Simulation summary

With r2SCAN+rVV10, we obtain for H2O2 adsorbed on bare hexagonal La2O3(0001) (molecular adsorption, coverage 0.83 nm⁻²) (remark: at best metastable, as a reacted form is lower in r2SCAN+rVV10) a total Bader charge summed over the adsorbate atoms, net of nuclear charge of -0.11 e and an adsorption-induced vacuum level shift of 0.49 eV. With rev-vdW-DF2, we obtain for COOH on CO-precovered Mo(321) (9.0 CO/nm²) (cell cross-section 1.11 nm^2) (remark: the layer rearranges into a higher form than its reference, and a lower one may exist; the layer has a lower arrangement that the search missed; the search may have missed a lower arrangement of the layer) a q_Bader(ads) of -0.58 e, a Δφ on adsorption of 0.06 eV and a highest harmonic wavenumber of the adsorbate of 3168 cm^-1. Calculations on Ir(EtCp)(chd) adsorbed on Ir(211) precovered with 5.5 H per nm² (1.82 nm² cell, chd: 1,3-cyclohexadiene) with rev-vdW-DF2 (remark: an adsorbate's ring lies on the surface, and has nearly left its metal) yield a q_Bader(ads) of -0.06 e, a Δφ on adsorption of -1.18 eV and a highest harmonic wavenumber of the adsorbate of 3079 cm^-1. Calculations on CH3CCHC(CH3)O* on Al/Cu-terminated θ-CuAl2(101) with rev-vdW-DF2 (remark: the surface itself rearranges) yield a q_Bader(ads) of -2.35 e, an adsorption-induced work function change at a coverage of one adsorbate per 1.41 nm² of -0.50 eV and a highest harmonic wavenumber of the adsorbate of 2998 cm^-1. Calculations on HCOOH adsorbed on Rh(111) precovered with 1.3 hfac per nm² (1.57 nm² cell, hfac: hexafluoroacetylacetonate) with rev-vdW-DF2 yield a q_Bader(ads) of 0.05 e, a Δφ on adsorption of -0.33 eV and a highest harmonic wavenumber of the adsorbate of 3024 cm^-1. Calculations on SiH3SiH2 adsorbed on Si-terminated tetragonal WSi2(112) precovered with 16.9 F per nm² (1.24 nm² cell) with rev-vdW-DF2 (remark: the surface itself rearranges; the layer rearranges into a lower form than its reference; may include a further rebuilding of the surface) yield a q_Bader(ads) of 0.36 e, a Δφ on adsorption of -0.39 eV and a highest harmonic wavenumber of the adsorbate of 2206 cm^-1. With r2SCAN+rVV10, we obtain for SiHCl3 adsorbed on bare bixbyite In2O3(111) (coverage 0.56 per nm², intact) (remark: at best metastable, as a reacted form is lower in r2SCAN+rVV10) a total Bader charge summed over the adsorbate atoms, net of nuclear charge of 0.13 e and an adsorption-induced vacuum level shift of 0.55 eV. Calculations on adsorbed Co(CH2CHCH)(CO)3 on Co/Si-terminated CoSi2(110) with rev-vdW-DF2 yield a q_Bader(ads) of -1.99 e, an adsorption-induced work function change at a coverage of one adsorbate per 1.62 nm² of -0.18 eV and a highest harmonic wavenumber of the adsorbate of 3050 cm^-1.